crystal & space group & system & theory & remark & result \\
\hline
monoclinic hafnium dioxide & P2$_1$/c & silicon-for-hafnium substitution, -2 charge state, 1 × 10²⁰ defects per cm³, excluding scattering by free carriers, isotropic average & PBEsol (partly with r2SCAN force constants) + T-matrix and Boltzmann transport & the same calculation in r2SCAN missed its lab check on dopants that give free carriers; the defect's scattering is probably a little low; the host's anharmonic force constants fit less well than usual & lattice thermal conductivity suppression (1 − κ$_L$/κ$_L$,0) at room temperature 18 %; thermal resistivity increment ΔW (300 K) 16 m K/kW \\
beta-lanthanum metal & - & relaxed using the r2SCAN functional & DFT (r2SCAN) & the structure isn't fully relaxed; the lattice has imaginary phonons at 295 K in one or more functionals & ballistic conductance per unit area across the (001) plane 0.925 ×10¹⁵ S/m²; ballistic conductance per unit area across the (110) plane 0.910 ×10¹⁵ S/m²; ballistic conductance per unit area across the (111) plane 0.928 ×10¹⁵ S/m² \\
BuPO3H2 adsorbed on amorphous SiO2 with 4.1 OH per nm² & - & molecular adsorbate, areal density 0.69 nm⁻² & r2SCAN+rVV10 & one small patch, and a learned potential made the glass; the surface is metastable, as it has a lower form & total Bader charge summed over the adsorbate atoms, net of nuclear charge 0.04 e; change in vacuum level on adsorption -0.12 eV \\
the reaction Ru(cyclo[C(CH2CH2)CHCHCHCH])* → Ru* + cyclo[C(CH2CH2)CHCHCHCH]* on Ru(10-11) & - & - & r2SCAN+rVV10//rev-vdW-DF2 & this method puts whole depositions too far uphill & surface reaction energy ΔE, each adsorbate in its own cell -0.19 eV \\
ordered Hf$_{0.5}$Zr$_{0.5}$O$_2$ & Pc & germanium in an interstitial position, ordered phase of the alloy, lowest-energy point on the hopping path & DFT (PBEsol) & a rival form or path lies close; not checked against measurements & minimum principal component of the elastic dipole tensor for q = 0 (positive = expansive) 8.7 eV; second-largest principal component of the elastic dipole tensor for charge state 0 (positive if the defect expands the lattice) 19.9 eV; largest principal value of the elastic dipole tensor in charge state 0 (positive for lattice expansion) 31.2 eV \\
freestanding (110)-oriented film of rocksalt ZnO (Fm-3m, 9 cation layers thick) & - & unpassivated & one-shot HSE06 on r2SCAN+rVV10 orbitals and geometries & not checked against measurements & specific surface energy (mean of both faces) 1.64 J m-2; energy relative to bulk wurtzite (P63mc) 547.8 meV per cation; energy of the crystal that it was cut from relative to the bulk wurtzite (P63mc) phase 256.7 meV per cation \\
a-Ga$_2$O$_3$ & - & Ga atom (bonded to 5 O; to 4 O without the defect; 3.63 Å from the defect) at an O vacancy (charge +2; the missing O was bonded to 3 Ga; nearest metals Ga at 2.4 Å, Ga at 2.5 Å, Ga at 2.6 Å, Ga at 3.5 Å and Ga at 3.5 Å) & LAK on r2SCAN geometries & such values missed their lab check; a learned potential made the glass; includes a lasting rearrangement of the glass & gallium-71 quadrupolar coupling C_Q -14.2 MHz \\
magnesium- and titanium-codoped wurtzite Al$_{0.75}$Sc$_{0.25}$N, with 8.33% and 8.33% of cation sites occupied, respectively & - & unstressed single-domain crystal, disorder represented by a single Al$_{28}$Sc$_{12}$Ti$_4$Mg$_4$N$_{48}$ quasirandom cell & r2SCAN+rVV10 & - & e33^clamped-ion -0.53 C/m2; ion-relaxation contribution to e33 3.10 C/m2; clamped-ion elastic constant C33 356 GPa \\
gaseous dimethoxydimethylsilane (SiMe2(OMe)2) & - & C atom (bonded to 3 H and O; one of 2 alike), free molecule & r2SCAN on r2SCAN+rVV10 geometries & - & C Bader charge (ground state) 0.49 e; q$_{Bader}$(C) with the core hole (hole charge included) -0.55 e \\
β-trisilicon tetranitride & P6$_3$/m & aluminum-for-silicon substitution next to a silicon-on-nitrogen antisite defect, charge +2, C1 symmetry, local vibrational mode: the 3rd highest of 3, mostly of atoms other than the defect's Al, in a phonon gap & RPBE at r2SCAN's lattice & its lab check passed, but had no case like this; may lie within the host's longitudinal optical band & harmonic frequency 777 cm-1 \\
dinickel silicide & Pnma & site-exchange disorder, LRO parameter 0.51, ordered = 1, random = 0 & DFT (PBEsol) & the lattice partly rebuilt itself on relaxing; a cell changed shape, which a film might not allow & rms displacement u$_{rms}$ of atoms from their lattice sites 0.43 Å; largest principal strain against the perfect crystal at equal volume (in any cell, uncertain by up to 2 points) 5.6 % \\
the gas-phase ion-pair formation e⁻ + SnF4(C2H4) → SnF3(C2H4)⁺ + F⁻ + e⁻ & - & - & B2GP-PLYP-D3(BJ)//ωB97X-D3(BJ) & not checked against measurements & thermodynamic threshold (T = 0 K) 9.27 eV \\
short-circuited Rh/BaTiO$_3$/Rh heterostructure (tetragonal P4mm film, all layers (001)-oriented) & - & 17 cation planes thick, ending in BaO, fcc Rh strained to fit the film, abrupt single-domain model, at the interface that the polarization points toward & r2SCAN+rVV10 & not checked against measurements & 2D density of Ba(film)···Rh(electrode) close contacts 31.8 per nm²; minimum distance between Ba in the film and Rh in the electrode 3.15 Å; mean contact distance between the film's barium and the electrode's rhodium atoms 3.96 Å \\
gaseous Mo(C4H6)(CO)⁻ & - & doublet, anion of: (butadiene)(carbonyl)molybdenum & ωB97X-D3(BJ) & a ground state's spin is unsure & zero-point vibrational energy 2.573 eV \\
single S-for-Cu substitution in the uppermost atomic plane of Cu(111) & - & - & rev-vdW-DF2 & this method missed its lab check on pure metals & reaction energy for substituting S for Cu, consuming H$_2$S(g) and releasing H$_2$(g) and Cu(s) -0.74 eV; segregation energy E$_{seg}$ with respect to the same type of site at a depth of 4.1 Å (negative if this site is favoured) -1.27 eV \\
t-HfO$_2$:Dy (P42/nmc) with 18.8% Dy on the cation sublattice and 4.69% charge-compensating V_O on the O sublattice & - & stress-free, Hf$_{26}$Dy$_6$O$_{61}$ SQS supercell, one configuration & r2SCAN+rVV10 & not checked against measurements; the tetragonal cell is distorted, and is tetragonal only on average; nearer to cubic than to tetragonal & pseudocubic short-axis length 5.111 Å; intermediate axis length of the pseudocubic unit cell 5.120 Å; pseudocubic long-axis length 5.143 Å \\